Calculated properties

formula; system; method; remark; transition-state energy (relative to the free gas and the empty glass) [eV]; activation barrier (from the molecule's lowest state beside the bond) [eV]
densified glassy SiO₂; reaction Si-O + HF → Si-F + H-O of one molecule with one Si-O bond, one site chosen for a low-lying TS, d(Si–O) = 1.65 Å, ∠Si–O–Si = 123°, 4 O on the attacked Si, 2 Si on the leaving O; PBE0-D3(BJ) on r2SCAN+rVV10 geometries; "barely checked against measurements; the glass is a bond-switching model; probably about 0.2 eV too low, to judge by coupled cluster on molecules"; 0.37; 0.56